Computed values

With r2SCAN ΔSCF on r2SCAN+rVV10 geometries, we obtain for an In atom (in C2H6In; bonded to 2 C, and to Ge of the surface) of the adsorbed product of the step Ge-H* + InMe3 → Ge-InMe2* + CH4 on H/Ge(100)-(2×1) (1 ML, one H per dimer atom) (at a coverage of 0.78/nm²) (remark: not checked against measurements; the product may have lower forms) an In 3d5/2 core-level shift vs. In bonded to 3 C in gas-phase TMIn of -1.31 eV, an In 3d5/2 core-level shift, initial-state term, relative to In with 3 C neighbors in gaseous In(CH3)3 of 0.90 eV and a final-state relaxation contribution to the In 3d5/2 XPS shift relative to In bonded to 3 C in the gas-phase InMe3 molecule of -2.21 eV. With r2SCAN-D4/SMD//B3LYP-D4, we obtain for aqueous cleavage of the Hf-O bond in Hf(OH)3-OTi(OH)3 (cluster model of doped or mixed HfO2) by H2O2 with its O-O bond intact (pathway with the entering group first bound to the metal, at 1 M etchant with 3 more explicit waters) (remark: this method missed its lab check; the change with temperature is unreliable; the metal has fewer neighbors than in many solids, so may react far more easily than its film; the metal may hold too few waters; ωB97M-V's barriers on metals are below measured ones; forms with a further bridge, which can be much lower, were left out) a common logarithm of the transition-state theory (TST) rate per bond per second in 1 molar etchant at 80 °C of 4.7. Calculations on the gas-phase ligand exchange MoCp2Cl2 + AlH3 → MoHCpCl2 + AlH2Cp with ωB97M-V//ωB97X-D3(BJ) (remark: not checked against measurements; a lower saddle may exist) yield an enthalpy of the transition state at 298 K relative to the separated reactants for step 1 of 2 on the triplet pathway of 18.7 kJ mol⁻¹. With r2SCAN+rVV10//rev-vdW-DF2, we obtain for the surface step AlH3(N(CH3)3)* → N(CH3)3* + AlH3* on Cl-precovered Mo(110) (8.0 Cl per nm²) (1.12 nm² of surface per periodic cell) (remark: the same calculation in rev-vdW-DF2 missed its lab check on clean surfaces' barriers; the barrier may be too high, as the path starts above the reactants' lowest state; the layer rearranges into a higher form than its reference, and a lower one may exist; only an estimate, as no saddle converged) an apparent activation energy relative to the gas-phase reactant of 0.38 eV. With DFT (r2SCAN), we obtain for aluminum-doped Hf0.75Zr0.25O2 in the polar Pca2_1 phase, Al on 6.25% of cation sites with compensating V_O on 1.56% of O sites (cell and ions relaxed to zero stress, single Hf23Zr7Al2O63 SQS cell, single-domain state, 1 along the long axis, 3 along P measured from the fluorite phase) (remark: not checked against measurements) a piezoelectric strain coefficient d33 of -1.3 pm/V, a piezoelectric strain coefficient d31 of -5.2 pm/V, a piezoelectric strain coefficient d32 of -1.8 pm/V, a piezoelectric strain coefficient d15 of -5.9 pm/V, a piezoelectric strain coefficient d24 of 11.9 pm/V and a clamped-film piezoelectric coefficient d33,f along c of -3.09 pm/V. With HSE06 on r2SCAN geometries, we obtain for an O atom (bonded to 1 In and 3 Ga; 3.20 Å from the defect) at an O vacancy (charge +2; the missing O was bonded to 3 Ga; nearest metals Ga at 1.6 Å, Ga at 2.3 Å, Ga at 3.0 Å, Ga at 3.2 Å and Ga at 3.3 Å) in amorphous In-Ga-Zn oxide (In:Ga:Zn = 1:4:1) (remark: such values missed their lab check; a learned potential made the glass; includes a lasting rearrangement of the glass) a ¹⁷O NMR quadrupolar coupling parameter C_Q of -3.65 MHz. Calculations on substitutional Rh at the Mo site 1.7 Å below the Si-terminated (10-11) surface of hexagonal MoSi2 with r2SCAN+rVV10 on rescaled rev-vdW-DF2 geometries (remark: the same calculation in rev-vdW-DF2 missed its lab check on pure metals) yield a substitution energy E_sub (Rh on the Mo site, elemental solid reference states) of -0.11 eV and a segregation energy relative to the equivalent site 4.6 Å below the surface (negative if this site is favored) of -0.50 eV. With DD-PBE0 on HSE06 geometries, we obtain for Y on Al's site next to a vacancy of Al in wurtzite AlN in P63mc (charge -2, spin 1/2, about Cs symmetry, nucleus: Al with 5 N at 1.86 to 2.23 Å, 1.86 Å from the atom with the most spin) (remark: the isotropic part lacks core polarization) a ²⁷Al Fermi contact coupling A_iso of -32.2 MHz and a ²⁷Al dipolar hyperfine coupling b (A_∥ = a_iso + 2b) of 0.80 MHz. Calculations on substitutional F on the O site in ordered Hf0.5Zr0.5O2 in Pc (O site, CN = 1 Hf + 2 Zr, ⟨d⟩ = 2.11 Å, M = 1 μB (q = 0) and 0 μB (q = -1)) with HISS (remark: this method missed its lab check) yield an ε(0/1-) − E_v of 6.20 eV and an E_c − ε(0/1-) of 0.30 eV. Calculations on the band of the rock of NH2 bonded to Si (mixed with the Si-N stretch of NH2 bonded to Si; motion of the slab's own bonds; the higher in wavenumber of 2 such; 5 modes per cell) at the reacting site before the step N-MoF5* + NH3 → N-MoF4(NH2)* + HF (earlier: MoF6 binds at N-H and loses F as HF; one surface proton had also moved) on β-Si3N4(0001) (NH2: 6.0 nm⁻², NH: 6.0 nm⁻²) (cell covering 1.5 square nanometres) with rev-vdW-DF2 (remark: not checked against measurements) yield an absolute IR intensity A per cell (E-field perpendicular to the surface) of 27 km/mol. With hybrid DFT (HSE06), we obtain for V_O near the SiO2/GaN(1-100) interface (d = 5.4 Å from interface 1 into a-SiO2, local coordination 2 × Si) (remark: one site in one model; this method missed its lab check) a defect transition level (+2/0) above E_V of GaN of 0.90 eV, an E_C − E_t (+2/0, GaN) of 2.31 eV, an E_t − E_v (+2/0), a-SiO2 of 1.96 eV and a trap depth below the conduction band of amorphous SiO2, +2/0 transition of 5.51 eV. Calculations on the Sr-S pair (Sr_Hf–S_O) in monoclinic hafnium oxide in P21/c (charge +1, spin 1/2, on the O site with 3 Hf at a mean 2.08 Å, about C1 symmetry, nucleus: O with 3 Hf at 2.04 to 2.13 Å, 2.55 Å from the atom with the most spin) with r2SCAN on HSE06 geometries (remark: this charge is never the stable one) yield a ¹⁷O quadrupole coupling constant of 0.87 MHz and a spin-up minus spin-down electron count in the atom's Voronoi cell of 0.060 electrons. Calculations on acetylacetone (enol) adsorbed on bare anatase TiO2(001) (coverage 0.78 per nm², reacted: split into C5H7O2 (on O and Ti) and H (on O), 1 O-H bond opened) with RPBE-D3//r2SCAN+rVV10 (remark: the real surface's reconstruction is left out; the surface is metastable, as it has a lower form; other products may be lower) yield a ΔE_ads, reactive, from the gas phase (exothermic < 0) of -2.33 eV. Calculations on the reaction W(CH3)6* → W(CH2)(CH3)5* + H* on Si-terminated tetragonal WSi2(112) precovered with 4.8 CH3 per nm² (1.24 nm² cell) with RPBE//rev-vdW-DF2 (remark: a lower path, on which other bonds change too, may exist; the reactant is unbound in this method, so this means little) yield a forward activation barrier from the adsorbed reactant of 2.95 eV. Calculations on Ge at the Cu(111)/α-quartz SiO2(0001) coincidence interface with O-terminated SiO2 (Γ = 1/0.66 atoms/nm², 4:1 interface supercell, twisted by 0°, SiO2 lattice strained 2.8% and 2.8%) with RPBE (remark: the same calculation in r2SCAN missed its lab check; an idealized interface, with no sites tried inside the SiO2; the conductor would break within itself first; the bare oxygen-rich face may have a lower form) yield a Rice-Wang change in cleavage work per impurity atom (negative when embrittling), impurity left on the Cu side of the cleaved interface of -0.39 eV. With r2SCAN+rVV10 on rescaled rev-vdW-DF2 geometries, we obtain for inward hopping of F atoms at the Al-terminated (001) facet of θ-CuAl2 (weakest-bound atom of a 9.6 atoms/nm² F adlayer (7 per supercell), from its preferred adsorption site to its preferred subsurface site in the top 2.15 Å, others still adsorbed) (remark: not checked against measurements; the layer reconstructs the surface, and other reconstructions may be lower; a whole plane shifted sideways, so it may depend on the slab's size; the saddle leads to a state with a displaced host atom) an overall ΔE‡ (no ZPE correction) of 1.55 eV. With r2SCAN on HSE06 geometries, we obtain for Be on Ga's site next to a vacancy of Ga in beta-Ga2O3 in C2/m (charge -1, spin 1/2, on the Ga site with 4 O at a mean 1.84 Å and the Ga site with 6 O at a mean 2.00 Å, about C1 symmetry, nucleus: Ga with 4 O at 1.80 to 1.97 Å, 2.78 Å from the atom with the most spin) (remark: this charge is never the stable one; the ground state is unsure) an e²qQ/h for ⁶⁹Ga of 46.6 MHz and a spin-up minus spin-down electron count in the atom's Voronoi cell of -0.002 electrons. With r2SCAN+rVV10, we obtain for the ligand transfer F* + NbCl5 → Cl* + NbFCl4, which hands Cl to a top Zr atom (originally bonded to 5 F and 3 O) on fluorinated (-111) surface of monoclinic ZrO2 with 18.0 F atoms per nm² (simulation cell with a 1.33 nm² cross-section parallel to the surface) (remark: the starting site has a lower form; the surface is metastable, as it has a lower form) a zero-point correction to the activation barrier from the adsorbed state of 0.00 eV, a ZPE(TS) − ZPE(separated reactants) of 0.02 eV and a ZPE contribution to the adsorption energy of the unreacted adsorbed state of 0.02 eV. With hybrid DFT (HSE06), we obtain for the Be-Be pair (Be_Si–Be_Si) in 4H-silicon carbide (4H polytype, charge -1, spin 1/2, on the hexagonal site of Si and the hexagonal site of Si, about C1 symmetry, nucleus: Be with 3 C at 1.73 to 1.89 Å, part of the defect, 2.17 Å from the atom with the most spin) an isotropic part of the beryllium-9 hyperfine coupling tensor of 3.65 MHz, an axial component b of the beryllium-9 hyperfine tensor (A∥ = A_iso + 2b) of -1.79 MHz, a C_Q(⁹Be) of 1.38 MHz, a η_Q of 0.77, a spin-up minus spin-down electron count in the atom's Voronoi cell of 0.071 electrons and an atomic s spin population ρ_s (PAW sphere) of -0.002 electrons. With rev-vdW-DF2, we obtain for Cu(cyclo[CCHCHCHCH])(P(CH3)3) adsorbed on Al/Cu-terminated η2-CuAl(001) (axes b < c < a) (remark: this method missed its lab check) an E_f (vs. Cu(s), CH4(g), PH3(g), H2(g)) of 5.54 eV. With rev-vdW-DF2, we obtain for the band of the Si-O stretch of OH bonded to Si (mixed with the motion of the slab's own bonds; bend of OH bonded to Si; the higher in wavenumber of 2 such; 4 modes per cell) at the reacting site after the step Zn-O-H* + HfCl4 → Zn-O-HfCl3* + HCl (earlier: ZnMe2 binds at O-H and loses Me as CH4, then H2O replaces the grafted group's Me with OH, releasing CH4) on α-cristobalite SiO2(101) surface with 4.9 single silanol groups per nm² (cell covering 1.6 square nanometres) (remark: such values missed their lab check in r2SCAN+rVV10; the product may have lower forms) an intensity-weighted centroid of the harmonic frequencies of 917 1/cm. With harmonic transition-state theory on optB88-vdW//rev-vdW-DF2, we obtain for the reaction Ru(PhEt)(chd)* → Ru(cyclo[C(CHCH3)CHCHCHCHCH])(chd)* + H* on Ru(0001) precovered with 7.5 CO per nm² (1.59 nm² cell, PhEt: ethylbenzene, chd: 1,3-cyclohexadiene) (remark: the same calculation in rev-vdW-DF2 missed its lab check on clean surfaces' barriers; the barrier may be too high, as the path starts above the reactants' lowest state; any barrier to entering the layer is left out; may be too fast, as any rise to the separated fragments isn't counted) a log10 of the reactive sticking coefficient at 300 °C, neglecting site blocking by the layer of 0.0. Calculations on the gas-phase dissociative electron attachment e⁻ + PdCl2(cod) → PdCl(cod) + Cl⁻ (cod: 1,5-cyclooctadiene) with B2GP-PLYP-D3(BJ)//ωB97X-D3(BJ) (remark: not checked against measurements) yield a 0 K thermochemical threshold energy of -0.49 eV. Calculations on interstitial H near the interface of monoclinic ZrO2(001) on amorphous SiO2 (6.8 Å into the amorphous SiO2 from interface 2, bonded to 1 O at charge +1, bonded to 1 Si at charge -1) with hybrid DFT (HSE06) (remark: one site in one model) yield an integrated spin density in charge state 0 of 1 Bohr magnetons, an IAO partial charge on H (charge state 0) of 0.01 e and a largest local magnetic moment by Hirshfeld analysis, on H, charge state 0 of 0.81 Bohr magnetons.